DFT results

Formula	Space group	Theory	Remark	net magnetization [Bohr magnetons per atom]
LaMoO4Br	Pc	r2SCAN	-	0.00
BaHgGeSe₄	Ama2	r²SCAN+rVV10	-	0.00
NbIBr₂Cl	P1̄	r2SCAN	-	0.00
Rb₂AgAuBr₆	I4/mmm	r²SCAN+rVV10	-	0.00
CsTlHfO₃	I4mm	HSE06	-	0.00
Cs₂RbAg₃	P3̄m1	r2SCAN	-	0.00
Li₂NdTe₂	P3̄m1	PBEsol	4f moments left out	0.00
PtO₂	R3̄m	r2SCAN	-	0.00
KAgTe₂	I4/mmm	r²SCAN+rVV10	-	0.00
KNbCl₆	P312	r²SCAN+rVV10	-	0.00
SrSiOS₂	Cm	r2SCAN	-	0.00
Mn6FeIr3	I41md	r2SCAN	-	0.00
A15 V₃Ir	Pm3̄n	r2SCAN	-	0.00
LaCuAcO₄	I4mm	r²SCAN+rVV10	-	0.00
CaFeF₄	I4/mcm	r²SCAN+U	-	0.00
YMgRuH6	F-43m	r2SCAN	-	0.00
GdNiAl₂	Cmcm	r2SCAN	-	1.84
K₃Fe₈F₂₄	C2	r²SCAN+U+rVV10	the magnetic order is undecided	0.20
MgPdAs	P6₃/mmc	r2SCAN	-	0.00
LiSrSeF	P4/nmm	HSEsol	-	0.00
(H₃O)Cl₃	R3m	r²SCAN+D4	-	0.00
LaYV2O8	I-4m2	r2SCAN	-	0.00
KSn₂I₅	Ima2	r²SCAN+rVV10	-	0.00
Os₃Al₂Ge₃	P4̄n2	r2SCAN	-	0.00